DFT results

formula & symmetry & case & functional & remark & result \\
\hline
B2S2Te & I41md & under an applied pressure of 4.5 GPa & GGA-PBE & - & lowest q = 0 optical phonon frequency ν_opt (minus sign if imaginary) 98.19 cm^-1; ε∞ (isotropic average) 8.908; isotropically averaged refractive index n(λ → ∞) 2.985 \\
GaS & - & sheet, +6% uniaxial strain in its plane, at right angles to a shortest lattice vector, other dimensions held & PET-OMAD-S (machine-learned potential) & - & lowest q = 0 optical phonon frequency ν_opt (minus sign if imaginary) 65.86 cm^-1 \\
CoFeNi2 & P4mm & - & MACE-MPA-0 (machine-learned potential) & - & lowest q = 0 optical phonon frequency ν_opt (minus sign if imaginary) 122.8 cm^-1 \\
γ′-TiNi3 & - & - & GGA-PBEsol & - & lowest q = 0 optical phonon frequency ν_opt (minus sign if imaginary) 205.1 cm^-1 \\
Hf2ZrSe6 & P-31m & at 1.5 GPa & PET-MAD-S 1.6+D3(BJ) (machine-learned potential) & - & lowest q = 0 optical phonon frequency ν_opt (minus sign if imaginary) 59.39 cm^-1 \\
CuAu-ordered Ga2SbAs & P-4m2 & +2.25% biaxial strain in the (100) plane & PET-OMAD-S+D3(BJ) (machine-learned potential) & - & lowest q = 0 optical phonon frequency ν_opt (minus sign if imaginary) 65.26 cm^-1 \\
NiCuIn4 & I422 & - & GGA-PBE & - & lowest q = 0 optical phonon frequency ν_opt (minus sign if imaginary) 82.68 cm^-1 \\
In3GaAs2Sb2 & P-4m2 & - & PET-OMAD-S (machine-learned potential) & - & lowest q = 0 optical phonon frequency ν_opt (minus sign if imaginary) 42.67 cm^-1 \\
Al2NP & R3m & - & GGA-PBEsol & - & lowest q = 0 optical phonon frequency ν_opt (minus sign if imaginary) 147.6 cm^-1 \\
MgZnO2 & P3m1 & - & MACE-MPA-0+D3(BJ) (machine-learned potential) & - & lowest q = 0 optical phonon frequency ν_opt (minus sign if imaginary) 127.4 cm^-1 \\
famatinite Ga0.75Al0.25As & - & under biaxial strain of +1% in the (100) plane & GFN1-xTB (tight binding) & - & lowest q = 0 optical phonon frequency ν_opt (minus sign if imaginary) 60.10 cm^-1 \\
AlBN2 & P-6m2 & at 1 GPa & PBE+D3(BJ) & doubtful & lowest q = 0 optical phonon frequency ν_opt (minus sign if imaginary) -110.2 cm^-1 \\
ordered Al2P0.5Sb0.5Bi & P3m1 & - & r²SCAN & - & lowest q = 0 optical phonon frequency ν_opt (minus sign if imaginary) 32.21 cm^-1 \\
ZrS2 & - & two-dimensional (2D) nanosheet, biaxial strain ε∥ = +2% & SevenNet-0+D3(BJ) (machine-learned potential) & - & lowest q = 0 optical phonon frequency ν_opt (minus sign if imaginary) 155.2 cm^-1 \\
MoSSe & P-6m2 & [11-20]–[1-100] shear strain: +2.25% & GFN1-xTB (tight binding) & - & lowest q = 0 optical phonon frequency ν_opt (minus sign if imaginary) 18.16 cm^-1 \\
ordered ZnHf0.5Zr0.5O3 & Fm-3m & - & SevenNet-l3i5 (machine-learned potential) & - & lowest q = 0 optical phonon frequency ν_opt (minus sign if imaginary) -284.9 cm^-1 \\
antifluorite Mg2Sn & - & [001]–[110] shear strain: +4.5% & r²SCAN & - & lowest q = 0 optical phonon frequency ν_opt (minus sign if imaginary) 180.3 cm^-1 \\
Fe3Co2Ni & P4/mmm & - & PET-OMat-S (machine-learned potential) & - & lowest q = 0 optical phonon frequency ν_opt (minus sign if imaginary) 119.1 cm^-1 \\
ordered Sc0.75Al0.25N & Cmmm & under biaxial strain of -0.8% in the (001) plane & GGA-PBEsol & - & lowest q = 0 optical phonon frequency ν_opt (minus sign if imaginary) 189.6 cm^-1 \\
TiS2 & - & two-dimensional (2D) nanosheet, keeping the TiSe2 lattice & PET-MAD-S 1.6 (machine-learned potential) & - & lowest q = 0 optical phonon frequency ν_opt (minus sign if imaginary) 62.24 cm^-1 \\
NaAgFBr & R3m & - & GGA-PBEsol & - & lowest q = 0 optical phonon frequency ν_opt (minus sign if imaginary) 44.23 cm^-1 \\
BeZn2 & Amm2 & - & MACE-MPA-0 (machine-learned potential) & - & lowest q = 0 optical phonon frequency ν_opt (minus sign if imaginary) 66.40 cm^-1 \\
TaWCN & R3m & - & PET-MAD-S 1.6 (machine-learned potential) & - & lowest q = 0 optical phonon frequency ν_opt (minus sign if imaginary) 135.2 cm^-1 \\
TlNa2 & P6/mmm & - & PW91 & - & lowest q = 0 optical phonon frequency ν_opt (minus sign if imaginary) -118.7 cm^-1 \\
Sr2CaGa3Si3H3 & R3 & - & r²SCAN & - & lowest q = 0 optical phonon frequency ν_opt (minus sign if imaginary) 98.59 cm^-1 \\
Y2Sc3Al2N7 & Imm2 & - & PET-MAD-S 1.6+D3(BJ) (machine-learned potential) & - & lowest q = 0 optical phonon frequency ν_opt (minus sign if imaginary) -220.0 cm^-1 \\
AuNi6Al & P4/mmm & - & PET-OMat-S (machine-learned potential) & - & lowest q = 0 optical phonon frequency ν_opt (minus sign if imaginary) 111.0 cm^-1 \\
ScVMo2 & P2/m & +3% biaxial strain in (010), no Poisson relaxation & GGA-PBEsol & - & lowest q = 0 optical phonon frequency ν_opt (minus sign if imaginary) 79.32 cm^-1 \\
GaSe & - & two-dimensional (2D) nanosheet & r²SCAN & - & lowest q = 0 optical phonon frequency ν_opt (minus sign if imaginary) 58.87 cm^-1 \\
PbI4 & P-43m & - & DFT-LDA & - & lowest q = 0 optical phonon frequency ν_opt (minus sign if imaginary) 26.57 cm^-1 \\
Sn2Zn2Se3Te & P4/mmm & - & DFT-LDA & - & lowest q = 0 optical phonon frequency ν_opt (minus sign if imaginary) -73.91 cm^-1 \\
Mg2ScTa & Pmm2 & - & PET-OMat-S (machine-learned potential) & - & lowest q = 0 optical phonon frequency ν_opt (minus sign if imaginary) 97.84 cm^-1 \\